First-principles data

| Crystal | Case | Method | Remark | Total electron-impact ionization cross section at 50 eV [Å²] | Total electron-impact ionization cross section at 70 eV [Å²] | Total electron-impact ionization cross section at 100 eV [Å²] | Total electron-impact ionization cross section at 200 eV [Å²] | Total electron-impact ionization cross section at 500 eV [Å²] | Total electron-impact ionization cross section at 1000 eV [Å²] |
|---|---|---|---|---|---|---|---|---|---|
| gaseous Ta(OH)3 | name: trihydroxotantalum | binary-encounter-Bethe (BEB) theory on Hartree-Fock orbitals with an ωB97M-V threshold | not checked against measurements; Hartree-Fock's electronic state may differ from DFT's | 9.93 | 10.6 | 10.4 | 8.60 | 5.24 | 3.23 |
| gaseous Mo(cod)(CO)4 | name: tetracarbonyl(1,5-cyclooctadiene)molybdenum | binary-encounter-Bethe (BEB) theory on Hartree-Fock orbitals with an ωB97M-V threshold | not checked against measurements; Hartree-Fock's electronic state may differ from DFT's | 30.9 | 33.5 | 33.4 | 27.3 | 16.5 | 10.1 |